ReTcO₆ (Fm3̄m)
functional: r²SCAN
unscreened Drude plasma energy: 5.52 eV
lowest plasmon energy: 1.93 eV
width Δ(ħω) of the transparency band above the plasmon: 0.27 eV
solar-weighted absorptance of an optically thick sample: 39 %
VLT (10 nm film): 83 %
mean imaginary part of the interband dielectric function from 800 to 2500 nm: 0.99

Y3Mg4Ag (P4/mmm)
functional: r²SCAN
unscreened Drude plasma energy: 3.13 eV
minimum unscreened ħω_p over polarizations: 2.91 eV
lowest plasmon energy: 11.33 eV
negative of the ratio of the real to the imaginary part of the permittivity at 633 nm: 0.53
solar-weighted absorptance of an optically thick sample: 37 %
VLT (10 nm film): 31 %

La₂Ag₁₂Al₅ (R3̄m)
functional: r²SCAN
unscreened Drude plasma energy: 3.89 eV
minimum unscreened ħω_p over polarizations: 3.56 eV
lowest plasmon energy: 10.29 eV
negative of the ratio of the real to the imaginary part of the permittivity at 633 nm: 0.64
solar-weighted absorptance of an optically thick sample: 32 %
VLT (10 nm film): 32 %

Fe₆ZnGe₆ (P6/mmm)
functional: r²SCAN
unscreened Drude plasma energy: 2.37 eV
minimum unscreened ħω_p over polarizations: 1.84 eV
lowest plasmon energy: 17.96 eV
solar-weighted absorptance of an optically thick sample: 42 %
VLT (10 nm film): 19 %
spectral width of the indefinite-permittivity range: 0.00 eV

CaCu5-type lanthanum pentanickel
functional: r²SCAN
unscreened Drude plasma energy: 3.96 eV
minimum unscreened ħω_p over polarizations: 3.69 eV
lowest plasmon energy: 8.52 eV
negative of the ratio of the real to the imaginary part of the permittivity at 633 nm: 0.28
solar-weighted absorptance of an optically thick sample: 37 %
VLT (10 nm film): 20 %

Hf₃Pt₄Si₄ (Immm)
functional: r²SCAN
unscreened Drude plasma energy: 1.75 eV
minimum unscreened ħω_p over polarizations: 1.48 eV
lowest plasmon energy: 19.82 eV
solar-weighted absorptance of an optically thick sample: 50 %
VLT (10 nm film): 25 %
spectral width of the indefinite-permittivity range: 0.00 eV

CaAg₄In₄ (I4/m)
functional: r²SCAN
unscreened Drude plasma energy: 5.21 eV
minimum unscreened ħω_p over polarizations: 4.58 eV
lowest plasmon energy: 10.53 eV
negative of the ratio of the real to the imaginary part of the permittivity at 633 nm: 0.53
solar-weighted absorptance of an optically thick sample: 27 %
VLT (10 nm film): 15 %

Sr₂Al₇Sn (P4̄m2)
functional: r²SCAN
unscreened Drude plasma energy: 4.84 eV
minimum unscreened ħω_p over polarizations: 1.96 eV
lowest plasmon energy: 12.69 eV
solar-weighted absorptance of an optically thick sample: 37 %
VLT (10 nm film): 13 %
spectral width of the indefinite-permittivity range: 0.20 eV

yttrium monosilicide (Pnma)
functional: r²SCAN
unscreened Drude plasma energy: 3.59 eV
minimum unscreened ħω_p over polarizations: 2.32 eV
lowest plasmon energy: 14.88 eV
solar-weighted absorptance of an optically thick sample: 52 %
VLT (10 nm film): 31 %
spectral width of the indefinite-permittivity range: 0.18 eV

YNi₄Sn₁₂ (Im3̄)
functional: r²SCAN
unscreened Drude plasma energy: 3.43 eV
lowest plasmon energy: 14.29 eV
negative of the ratio of the real to the imaginary part of the permittivity at 633 nm: 0.37
solar-weighted absorptance of an optically thick sample: 32 %
VLT (10 nm film): 14 %
mean imaginary part of the interband dielectric function from 800 to 2500 nm: 59

SrNi₂Ge₂ (P4/nmm)
functional: r²SCAN
unscreened Drude plasma energy: 4.67 eV
minimum unscreened ħω_p over polarizations: 3.19 eV
lowest plasmon energy: 14.80 eV
negative of the ratio of the real to the imaginary part of the permittivity at 633 nm: 0.68
solar-weighted absorptance of an optically thick sample: 37 %
VLT (10 nm film): 43 %

TiFe₂Ir (F4̄3m)
functional: r²SCAN
unscreened Drude plasma energy: 3.20 eV
lowest plasmon energy: 15.17 eV
solar-weighted absorptance of an optically thick sample: 39 %
VLT (10 nm film): 19 %
mean imaginary part of the interband dielectric function from 800 to 2500 nm: 59